DFT results

Formula; Space group; Method; Remark; Result
AlLa3O6; Cmc2_1; r2SCAN meta-GGA; -; formation energy -3.63 eV/atom
GdNbO4 (22-1) on a CsO (010) substrate, coincidence cell 3; -; r²SCAN+rVV10 with HSE06 band edges; 4f levels left out; "valence offset (film less substrate) -1.99 eV; conduction offset (film less substrate) -0.0330 eV"
Ir2P (100) on Ba3In2O6 (001); -; r²SCAN+rVV10; this method failed a lab check: work of separation; work of separation 1.61 J/m²
Sr0.5Pb0.5Zr0.25Ti0.75O3/KNbO3 on SrTiO3(001); -; a dielectric-dependent hybrid+SOC; this method failed a lab check: barrier for electrons; electron barrier from the first layer into the second -0.579 eV
LiCl (001) (rock salt structure) covered by Mo (110); -; r²SCAN+rVV10 with HSE06 band edges; -; electron barrier 3.18 eV
Sn(100) on ZrN(001) (rock salt structure); -; r²SCAN+rVV10; -; "work of separation 1.60 J/m²; work of adhesion (at most twice the metal's surface energy) 1.19 J/m²; contact angle 0 degrees; spacing 2.75 Å"
Ag (111)–monolayer MoSSe (Se side down) interface; -; r²SCAN+rVV10 with HSE06 band edges; this method failed a lab check: a barrier's change between two contacts, against spectra; "electron barrier 0.604 eV; hole barrier 1.34 eV"
Mo0.5W0.5Se2/WTeSe heterobilayer; -; HSE06 with r²SCAN's spin-orbit shift; -; "theoretical lower sheet's gap 1.49 eV; theoretical upper sheet's gap 1.76 eV"
Hf3Nb on amorphous Al2O3; -; r2SCAN meta-GGA; "a learned potential made the glass; this method failed a lab check: effective work function on HfO₂"; effective work function 3.66 eV
AlAs (110) on a MgO (100) substrate; -; r²SCAN+rVV10 with HSE06 band edges; -; "valence offset (film less substrate) 3.11 eV; conduction offset (film less substrate) -1.60 eV"
ThNiAs2; P4/nmm; r2SCAN meta-GGA; -; "density 9.37 g/cm³; energy above competing phases 52 meV/atom; cohesive energy 5.07 eV/atom; states at Fermi level 0.85 per eV per atom"
Pb2OClF (010) on a CaZn2As2 (10-11) substrate; -; r²SCAN+rVV10 with HSE06 band edges; -; "valence offset (film less substrate) -3.42 eV; conduction offset (film less substrate) -1.29 eV"